DFT results

rev-vdW-DF2 on r²SCAN+rVV10 geometries predicts that the reaction Si-N + H2O → Si-OH + H-N of one molecule with one Si-N bond in amorphous phase of Si2N2O (one scissile bond (1.87 Å) chosen for a low-lying product state, attacked Si centre bound to 1 O and 3 N, leaving-group N bound to 3 Si at 89° and 153° to the scissile bond) (remark: barely checked against measurements; a learned potential made the glass; probably about 0.2 eV too low, to judge by coupled cluster on molecules; the highest of 2 saddles; a higher saddle may lie on the way) has a ΔE‡ (relative to the separated gas molecule and glass) of 0.78 eV and an activation barrier ΔE‡ referenced to the molecule's most stable precursor state at the bond of 1.18 eV.
r²SCAN+rVV10 gives the reaction [S]* + HfCp(NMe2)3 → NMe2* + [S]Hf(C5H5)(NMe2)2* (HfCp(NMe2)3 = (cyclopentadienyl)tris(dimethylamido)hafnium) at a full inhibitor layer of benzenethiol (bound by PhSH → C6H5* + S* + ½ H2; 2.0 per nm²) on bare tungsten(110) (simulation cell cross-section 1.48 nm²) (remark: not checked against measurements; from a constrained structure, not a true saddle) a ΔE_TS (vs. separated reactants) of 1.03 eV and an activation barrier relative to the adsorbed state of 2.07 eV.
rev-vdW-DF2//r²SCAN+rVV10 gives the reaction [C2H3O2]* + MoOCl4 → Cl* + [C2H3O2]MoOCl3* at a full inhibitor layer of acetic acid (bound by AcOH + OH* → C2H3O2* + H2O; 5.4 per nm²), less one molecule per cell, on a-Al2O3 with a surface OH coverage of 7.2 per nm² (simulation cell cross-section 1.11 nm²) (remark: not checked against measurements; one patch of a glass that a learned potential made; the reference layer relaxed to a lower form; the slab has a lower form) a ΔE_TS (vs. separated reactants) of 1.26 eV, an activation barrier relative to the adsorbed state of 1.93 eV and a reaction energy from the separated reactants to the adsorbed products of 0.18 eV.
r²SCAN+rVV10 gives the reaction Mo(CO)6 → MoC6O6(NH2)* (in which the surface's Si-N bond parts, with what it took from the surface in brackets) at a full inhibitor layer of pivalic acid (bound by tBuCOOH + NH2* → C5H9O2* + NH3; 3.4 per nm²) on a-Si3N4 with an areal density of 4.3 per nm² for NH2 and 4.3 per nm² for NH (simulation cell cross-section 1.16 nm²) (remark: not checked against measurements; from a constrained structure, not a true saddle; its edge-sharing tetrahedra may be unusually reactive; one patch of a glass that a learned potential made; the slab has a lower form) a ΔE_TS (vs. separated reactants) of 4.61 eV, an activation barrier relative to the adsorbed state of 4.97 eV and a change in transition-state energy on inhibition, inhibited minus uninhibited, most favourable site on each surface of 3.61 eV.
optB88-vdW//r²SCAN+rVV10 gives the reaction [C4H12NSi]* + Ru(acac)2(CO)2 → [C4H12NSi]Ru(acac)2(CO)* + CO (Ru(acac)2(CO)2 = bis(acetylacetonato)dicarbonylruthenium) at a full inhibitor layer of bis(dimethylamino)dimethylsilane (bound by SiMe2(NMe2)2 + H* → SiC4H12N* + C2H7N; 2.1 per nm²) on amorphous SiO2 with 4.1 OH per nm² (1.45 nm² cell) (remark: not checked against measurements; one patch of a glass that a learned potential made; the slab has a lower form) a ΔE_TS (vs. separated reactants) of 1.23 eV, an activation barrier relative to the adsorbed state of 2.33 eV, a reaction energy from the separated reactants to the adsorbed products of -0.03 eV and a ΔE_r for non-interacting reactants going to non-interacting products of 0.22 eV.
optB88-vdW//r²SCAN+rVV10 gives the reaction C5H7O2* + H2 → Hacac + H* at a full inhibitor layer of acetylacetone (enol) (bound by Hacac → C5H7O2* + ½ H2; 2.5 per nm²) on bare ruthenium(0001) (simulation cell cross-section 1.57 nm²) (remark: r2SCAN+rVV10 missed its lab check on layers' densities and losses) a ΔE_TS (vs. separated reactants) of 0.12 eV, a greatest barrier out of a local minimum on the reaction path of 0.57 eV, a reaction energy from the separated reactants to the adsorbed products of 0.01 eV, a ΔE_r for non-interacting reactants going to non-interacting products of 1.42 eV, a net reaction energy with reactants and products at infinite separation and the surface annealed of 1.13 eV and an energy of desorption of the volatile product of 1.41 eV.
optB88-vdW//r²SCAN+rVV10 predicts that the reaction Mo(CO)6 → Mo(CO)5* + CO* at a full inhibitor layer of hexanethiol (bound by HexSH → C6H13* + S* + ½ H2; 2.6 per nm²) on bare molybdenum(110) (simulation cell cross-section 1.54 nm²) (remark: not checked against measurements; other bonds change too; the inhibitors move aside, over an unknown barrier; the top may be a constrained point on the way into the layer) has a ΔE_TS (vs. separated reactants) of 0.15 eV and a change in transition-state energy on inhibition, inhibited minus uninhibited, most favourable site on each surface of 4.47 eV.
rev-vdW-DF2//r²SCAN+rVV10 predicts that the reaction [C4H9S]* + Ru(EtCp)(dmpd) → dmpd* + [C4H9S]Ru(EtCp) (Ru(EtCp)(dmpd) = (2,4-dimethylpentadienyl)(ethylcyclopentadienyl)ruthenium) at a full inhibitor layer of butanethiol (bound by BuSH → C4H9S* + ½ H2; 5.6 per nm²), less one molecule per cell, on bare (100) face of TiN (simulation cell cross-section 1.78 nm²) (remark: not checked against measurements; from a constrained structure, not a true saddle; the reference layer relaxed to a lower form) has a ΔE_TS (vs. separated reactants) of 5.57 eV.
r²SCAN+rVV10 predicts that the reaction O-H* + WF6 → O-WF5* + HF on a-HfO2 with a surface OH coverage of 6.7 per nm² (simulation cell cross-section 1.19 nm²) (remark: this method missed its lab check on barriers; a higher saddle may lie on the way; a lower path may exist; one patch of a glass that a learned potential made) has a ΔE_TS (vs. separated reactants) of -1.26 eV.
rev-vdW-DF2//r²SCAN+rVV10 gives the reaction Mo(PhEt)2 → Mo(PhEt)* + PhEt (Mo(PhEt)2 = bis(ethylbenzene)molybdenum) on a-Ta2O5 with a surface OH coverage of 4.7 per nm² (simulation cell cross-section 1.27 nm²) (remark: r2SCAN+rVV10 missed its lab check on barriers; a lower path may exist; from a constrained structure, not a true saddle; one patch of a glass that a learned potential made; the slab has a lower form) a ΔE_TS (vs. separated reactants) of 1.21 eV.
r²SCAN+rVV10 gives the reaction Si-Si + H2 → Si-H + H-Si of one molecule with one Si-Si bond in hydrogenated amorphous silicon carbide (SiC:H) with 42% H (modelled as Si40C44H60) (lowest found in a search over such bonds) (remark: barely checked against measurements; the glass is a bond-switching model; probably about 0.2 eV too low, to judge by coupled cluster on molecules) a ΔE‡ (relative to the separated gas molecule and glass) of 1.55 eV.
rev-vdW-DF2//r²SCAN+rVV10 gives the reaction O-[C6H11]* + HfCl4 → O-HfCl3* + [C6H11]Cl at a full inhibitor layer of 3-hexyne (bound by hexyne + H* → C6H11*; 2.7 per nm²) on amorphous MoO3 surface bearing 4.1 OH groups per square nanometer, a model of the native oxide on Mo metal (simulation cell cross-section 1.46 nm²) (remark: not checked against measurements; from a constrained structure, not a true saddle; its electronic state is in doubt; one patch of a glass that a learned potential made; other bonds change too) a ΔE_TS (vs. separated reactants) of 0.02 eV and an activation barrier relative to the adsorbed state of 0.81 eV.
optB88-vdW//r²SCAN+rVV10 gives the reaction O-H* + Ru(EtCp)2 → O-Ru(EtCp)* + EtCpH (Ru(EtCp)2 = bis(ethylcyclopentadienyl)ruthenium) at a full inhibitor layer of (dimethylamino)trimethylsilane (bound by SiMe3(NMe2) + H* → SiC3H9* + C2H7N; 3.0 per nm²), less one molecule per cell, on hydroxylated (-111) surface of monoclinic ZrO2, with 4.5 bridging OH groups per nm² (simulation cell cross-section 1.33 nm²) (remark: not checked against measurements) a ΔE_TS (vs. separated reactants) of 1.79 eV, an activation barrier relative to the adsorbed state of 2.99 eV, a change in transition-state energy on inhibition, inhibited minus uninhibited, most favourable site on each surface of 1.26 eV, a reaction energy from the separated reactants to the adsorbed products of 1.06 eV and a ΔE_r for non-interacting reactants going to non-interacting products of 0.83 eV.
rev-vdW-DF2//r²SCAN+rVV10 predicts that the reaction RuO4 → RuO3* + O* at a full inhibitor layer of benzenethiol (bound by PhSH → C6H5S* + ½ H2; 5.4 per nm²), less one molecule per cell, on bare copper(111) (simulation cell cross-section 1.48 nm²) (remark: not checked against measurements; from a constrained structure, not a true saddle; the inhibitors move aside, over an unknown barrier; the top may be a constrained point on the way into the layer) has a ΔE_TS (vs. separated reactants) of 0.36 eV and a change in transition-state energy on inhibition, inhibited minus uninhibited, most favourable site on each surface of 2.15 eV.
rev-vdW-DF2 on r²SCAN+rVV10 geometries gives the reaction Si-N + H2O → Si-OH + H-N of one molecule with one Si-N bond in amorphous phase of Si4O5N2 (single representative site, d(Si–N) = 1.76 Å, attacked Si coordination: 3 O + 1 N, leaving N coordination: 3 Si, ∠Si–N–Si = 111° and 119° to the breaking bond) (remark: barely checked against measurements; a learned potential made the glass; probably about 0.2 eV too low, to judge by coupled cluster on molecules; the highest of 2 saddles) a ΔE‡ (relative to the separated gas molecule and glass) of 1.48 eV and an activation barrier ΔE‡ referenced to the molecule's most stable precursor state at the bond of 1.73 eV.
r²SCAN+rVV10 predicts that the reaction [C2H6N]* + HfCl4 → Cl* + [C2H6N]HfCl3 at a full inhibitor layer of (dimethylamino)trimethylsilane (bound by SiMe3(NMe2) → SiC3H9* + C2H6N*; 1.3 per nm²) on bare C54-TiSi2(001) slab (simulation cell cross-section 1.57 nm²) (remark: not checked against measurements; from a constrained structure, not a true saddle; the slab has a lower form; the top may be a constrained point on the way into the layer) has a ΔE_TS (vs. separated reactants) of -0.64 eV.
r²SCAN on r²SCAN+rVV10 geometries predicts that the reaction Si-F + H2O → Si-OH + HF of one molecule with one Si-F bond in fluorine-doped silicate glass (SiOF) with 7 at% F (Si36F8O68 supercell) (for a single 1.58 Å bond judged typical, the attacked silicon binding fluorine at 1.58 Å and three oxygen atoms at 1.60, 1.62 and 1.62 Å, the leaving fluorine binding 1 Si) (remark: barely checked against measurements; the glass is a bond-switching model; probably about 0.2 eV too low, to judge by coupled cluster on molecules) has a ΔE‡ (relative to the separated gas molecule and glass) of 1.07 eV and an activation barrier ΔE‡ referenced to the molecule's most stable precursor state at the bond of 1.35 eV.
RPBE//r²SCAN+rVV10 predicts that the reaction O-H* + WF6 → O-WF5* + HF on disordered RuO2 layer on Ru(0001), with 3.8 OH per nm² (a model of ruthenium's native oxide) (1.57 nm² cell) (remark: r2SCAN+rVV10 missed its lab check on barriers; a lower path may exist; its electronic state is in doubt; one patch of a glass that a learned potential made) has a ΔE_TS (vs. separated reactants) of 0.98 eV.
rev-vdW-DF2 on r²SCAN+rVV10 geometries gives the reaction Si-N + H2 → Si-H + H-N of one molecule with one Si-N bond in amorphous SiOCN containing 11 atomic percent hydrogen (modeled as Si40O40N18C10H14) (at one 1.74 Å bond picked for a low transition state, with the attacked Si bonded to 1 O, 1 N and 2 C, and the leaving N to 1 H and 2 Si at angles of 113° and 121° to the bond) (remark: barely checked against measurements; the glass is a bond-switching model; probably about 0.2 eV too low, to judge by coupled cluster on molecules; the highest of 2 saddles) a ΔE‡ (relative to the separated gas molecule and glass) of 1.76 eV and an activation barrier ΔE‡ referenced to the molecule's most stable precursor state at the bond of 1.90 eV.
PBE0-D3(BJ) on r²SCAN+rVV10 geometries predicts that the reaction Si-O + H2O → Si-OH + H-O of one molecule with one Si-O bond in amorphous SiOₓ with x = 1.75 (modelled as Si40O70) (at one 1.62 Å bond picked as typical, with the attacked Si bonded to 4 O, and the leaving O to 2 Si at an angle of 125° to the bond) (remark: barely checked against measurements; the glass is a bond-switching model; probably about 0.2 eV too low, to judge by coupled cluster on molecules; the highest of 2 saddles) has a ΔE‡ (relative to the separated gas molecule and glass) of 1.26 eV and an activation barrier ΔE‡ referenced to the molecule's most stable precursor state at the bond of 1.68 eV.
rev-vdW-DF2//r²SCAN+rVV10 gives the reaction O-[C3H9Si]* + MoCl5 → O-MoCl4* + [C3H9Si]Cl at a full inhibitor layer of (dimethylamino)trimethylsilane (bound by SiMe3(NMe2) + H* → SiC3H9* + C2H7N; 2.8 per nm²), less one molecule per cell, on native copper oxide modeled as Cu2O(100) with 5.6 bridging OH nm⁻² (simulation cell cross-section 1.43 nm²) (remark: not checked against measurements; an unconfirmed saddle) a ΔE_TS (vs. separated reactants) of 0.41 eV and an activation barrier relative to the adsorbed state of 1.94 eV.
r²SCAN+rVV10 predicts that the reaction C4H9S* + H2 → BuSH + H* at a full inhibitor layer of butanethiol (bound by BuSH + OH* → C4H9S* + H2O; 4.1 per nm²) on native oxide of tungsten, modeled as amorphous WO3 with 4.1 OH per nm² (simulation cell cross-section 1.46 nm²) (remark: this method missed its lab check on layers' densities and losses; one patch of a glass that a learned potential made) has a ΔE_TS (vs. separated reactants) of 1.39 eV, a greatest barrier out of a local minimum on the reaction path of 1.34 eV, a reaction energy from the separated reactants to the adsorbed products of 0.71 eV, a ΔE_r for non-interacting reactants going to non-interacting products of 1.29 eV and an energy of desorption of the volatile product of 0.59 eV.
rev-vdW-DF2//r²SCAN+rVV10 gives the reaction [C6H6N]* + Hf(NMe2)4 → NMe2* + [C6H6N]Hf(NMe2)3 (Hf(NMe2)4 = tetrakis(dimethylamido)hafnium) at a full inhibitor layer of aniline (bound by aniline → C6H6N* + ½ H2; 4.3 per nm²) on bare (110) face of NiAl (simulation cell cross-section 0.92 nm²) (remark: not checked against measurements; an inhibitor lifts off the surface, over an unknown barrier; from a constrained structure, not a true saddle; its electronic state is in doubt) a ΔE_TS (vs. separated reactants) of 3.97 eV and an activation barrier relative to the adsorbed state of 4.65 eV.